Calculated properties

| Crystal | Symmetry | Method | Imaginary part of the interband dielectric function at 0.5 eV | Imaginary part of the interband dielectric function at 0.75 eV | Imaginary part of the interband dielectric function at 1 eV | Imaginary part of the interband dielectric function at 1.25 eV | Imaginary part of the interband dielectric function at 1.5 eV | Imaginary part of the interband dielectric function at 2 eV |
|---|---|---|---|---|---|---|---|---|
| Li₄Au₂CdAl | P-4m2 | DFT-r2SCAN | 84 | 66 | 33 | 17 | 11 | 4.2 |
| Sr₂Pd₃In₆ | P-62m | DFT-r2SCAN | 34 | 34 | 56 | 44 | 21 | 13 |
| Ag6Sn | R-3m | DFT-r2SCAN | 37 | 46 | 26 | 13 | 15 | 11 |
| Mg₆In₂Al | P-62m | DFT-r2SCAN | 52 | 48 | 51 | 52 | 67 | 29 |